Calculated properties

Formula & Case & Theory & Remark & Result \\
\hline
loss of H from the side group of cyclo[C(C(C)(CH))CCC(CH3)(O)CHCH]* to the surface, giving cyclo[C(C(C)2)CCC(CH3)(O)CHCH]* + H*, on Ru(10-11) & - & r2SCAN+rVV10//rev-vdW-DF2 & not checked against measurements & reaction energy for separately adsorbed reactants and products 0.14 eV \\
H abstraction from NH3* to give NH2* and H* on Mo(110) bearing 1.7 PhEt per nm² & 1.75 nm² cell, PhEt: ethylbenzene & rev-vdW-DF2 & not checked against measurements; the search may have missed a lower arrangement of the layer & reaction energy for separately adsorbed reactants and products -0.97 eV \\
step c-[C(CH3)(SiH3)CHCHCHCH](ad) → c-[C(CH3)(SiH2)CHCHCHCH](ad) + H(ad) on the Si-terminated (011) facet of PtSi (b < a < c) & - & RPBE//rev-vdW-DF2 & not checked against measurements & reaction energy for separately adsorbed reactants and products -1.15 eV \\
the reaction Co(CH2CHCH2)* → Co* + CH2CHCH2* on Al/Co-terminated CoAl(110) & - & optB88-vdW//rev-vdW-DF2 & this method puts whole depositions too far uphill; the program warned about an electronic state & reaction energy for separately adsorbed reactants and products 0.06 eV \\
clean C54-TiSi2(001) & reaction Ru(tmm)(CO)3 → Ru(tmm)(CO)2* + CO* (Ru(tmm)(CO)3 = tricarbonyl(trimethylenemethane)ruthenium) at a full inhibitor layer of butylphosphonic acid (bound by BuPO3H2 → PC4H10O3* + H*; 3.8 per nm²), less one molecule per cell,, surface cell area 1.57 nm² & rev-vdW-DF2//r2SCAN+rVV10 & not checked against measurements; a surface atom is drawn up, over an unknown barrier; the slab has a lower form & ΔEr for forming the adsorbed products from the non-interacting reactants 0.36 eV \\
CH3OH(a) → CH3(a) + OH(a) at the Si-terminated WSi2(112) surface, tetragonal polymorph & - & r2SCAN+rVV10//rev-vdW-DF2 & not checked against measurements & reaction energy for separately adsorbed reactants and products -2.47 eV \\
PO* → O* + P* on Rh(211) & - & rev-vdW-DF2 & not checked against measurements & reaction energy for separately adsorbed reactants and products -0.12 eV \\
*CH2CHCHCHCHCHCC + *O → *CHCHCHCHCHCHCC + *OH on Cu(111) & - & RPBE//rev-vdW-DF2 & not checked against measurements & reaction energy for separately adsorbed reactants and products 0.49 eV \\